Computed values

rev-vdW-DF2 run on PHF2 (P212121), at 3 GPa finished: theoretical E_g^dir = 2.788 eV